HfFe6Al6 [Immm] by r2SCAN+DMFT at 600 K with a fixed double counting, paramagnetic, with an assumed rate for phonons => resistivity at 600 K by DMFT 134 μΩ cm, paramagnet's Seebeck coefficient at 600 K by DMFT 0.0 μV/K